{"compound": "tetragonal Zn3AuSr", "space_group": "I4mm", "method": "DFT (r2SCAN)", "bulk modulus [GPa]": 64}
{"compound": "tetragonal Zn3Rh", "space_group": "I4/mmm", "method": "DFT (r2SCAN)", "bulk modulus [GPa]": 151}